Computed values

Formula & Symmetry & Method & Result \\
\hline
cadmium beryllium selenide CdBeSe$_{2}$ & Pmc2$_{1}$, no. 26 & r2SCAN & C$_{11}$ 93.5 GPa; C$_{12}$ 42.8 GPa; C$_{13}$ 32.4 GPa; C$_{22}$ 110 GPa; C$_{23}$ 44.4 GPa; C$_{33}$ 124 GPa \\
scandium magnesium gallium carbide Sc$_{2}$MgGaC & P4/mmm, no. 123 & r2SCAN & C$_{11}$ 215 GPa; C$_{12}$ 44.4 GPa; C$_{13}$ 47.0 GPa; C$_{33}$ 160 GPa; C$_{44}$ 67.0 GPa; C$_{66}$ 68.9 GPa \\
parsonsite (Pb$_{2}$UO$_{10}$P$_{2}$) & - & r2SCAN & C$_{11}$ 135 GPa; C$_{12}$ 14.2 GPa; C$_{13}$ 29.8 GPa; C$_{22}$ 81.3 GPa; C$_{23}$ 19.2 GPa; C$_{33}$ 75.2 GPa \\
ScHfCoNi intermetallic & F$\bar{4}$3m, no. 216 & r2SCAN & C$_{11}$ 222 GPa; C$_{12}$ 79.2 GPa; C$_{44}$ 65.8 GPa \\
barium gallium tin sulfide BaGa$_{2}$SnS$_{6}$ & C2/c, no. 15 & r2SCAN+rVV10 & C$_{44}$ 28.5 GPa; C$_{55}$ 26.9 GPa; C$_{66}$ 15.5 GPa; C$_{15}$ 2.3 GPa; C$_{25}$ 5.8 GPa; C$_{35}$ -7.7 GPa \\
In$_{9}$GaSn$_{2}$ intermetallic & Pmmm, no. 47 & r2SCAN & C$_{44}$ 1.9 GPa; C$_{55}$ 20.4 GPa; C$_{66}$ 1.5 GPa \\
barium gold scandium sulfide BaAuScS$_{3}$ & P2$_{1}$/m, no. 11 & r2SCAN & C$_{44}$ 28.8 GPa; C$_{55}$ 21.6 GPa; C$_{66}$ 42.0 GPa; C$_{15}$ -7.5 GPa; C$_{25}$ 4.1 GPa; C$_{35}$ 3.0 GPa \\
NdHg2 & P6/mmm & r2SCAN & C$_{11}$ 137 GPa; C$_{12}$ 56.4 GPa; C$_{13}$ 46.6 GPa; C$_{33}$ 65.6 GPa; C$_{44}$ 26.0 GPa \\